Calculated properties

LDA predicts that TiC on 14 monolayers of aluminum nitride on GaN at a strain of +0% with indium in channel monolayer 2 (remark: planes in order from the GaN) has a sheet density of 28.9 10¹²/cm², a minimum nitride-plane buckling Δz_min of 0.54 Å, a depth of the channel electron gas of 3.42 Å and a subband splitting energy of 0.854 eV. PBE gives NbN on nitride planes Al·Al·Al·Al·Ga·Al·Al·Ga·Al·Al·Ga·Al on GaN at −1.3% strain, In in channel plane 2 (remark: planes in order from the GaN) a sheet density of 16.9 10¹²/cm², an average potential barrier height of 1.49 eV, a minimum nitride-plane buckling Δz_min of 0.59 Å, a depth of the channel electron gas of 3.81 Å and a subband splitting energy of 0.938 eV. PBE gives HfN-gated GaN with a 13-monolayer nitride barrier (layer sequence 7×Al, In, Al, Ga, 3×Al) and In in channel monolayer 5 at strain ε = +0% (remark: planes in order from the GaN) a sheet density of 22.4 10¹²/cm², a minimum nitride-plane buckling Δz_min of 0.57 Å, a depth of the channel electron gas of 9.91 Å and a subband splitting energy of 0.336 eV. PBE gives NbC on nitride planes Al·Al·Al·Ga·Al·Al·Ga·Al·Al·Ga·Al on GaN at −0.5% strain (remark: planes in order from the GaN) a sheet density of 2.39 10¹²/cm², an average potential barrier height of 1.69 eV, a minimum nitride-plane buckling Δz_min of 0.59 Å, a depth of the channel electron gas of 15.6 Å and a subband splitting energy of 0.336 eV. PBE gives TiN-gated GaN with a 9-monolayer nitride barrier (layer sequence 7×Al, 2×Ga) and In in channel monolayer 2 at strain ε = −2.4% (remark: planes in order from the GaN) a sheet density of 17.0 10¹²/cm², an average potential barrier height of 1.84 eV, a minimum nitride-plane buckling Δz_min of 0.61 Å, a depth of the channel electron gas of 3.81 Å and a subband splitting energy of 1.04 eV.